Q: What does DD-PBE0 on HSE06 geometries give for the (V_C–Sn_C) defect complex in cubic diamond (carbon) (charge +1, spin 1/2, about C2h symmetry, nucleus: C with 3 C at 1.51 to 1.52 Å and 1 Sn at 2.10 Å, 2.85 Å from the atom with the most spin, mean of 4 alike)?
A: The ¹³C Fermi contact term a is 19.5 MHz, the ¹³C anisotropic hyperfine parameter b (A∥ = a + 2b) is 8.35 MHz and the Voronoi spin population of the atom is 0.067 electrons.

Q: What does PBEsol on HSE06 geometries give for the (Ti_Si–S_C) defect complex in 4H-silicon carbide (4H polytype, charge 0, spin 1, on the quasi-cubic site of C and the quasi-cubic site of Si, about C3v symmetry, nucleus: C with 3 Si at 1.81 to 1.83 Å and 1 Ti at 2.06 Å, 2.06 Å from the atom with the most spin, mean of 3 alike)?
A: The ¹³C Fermi contact term a is -5.34 MHz, the ¹³C anisotropic hyperfine parameter b (A∥ = a + 2b) is 1.49 MHz and the Voronoi spin population of the atom is 0.040 electrons.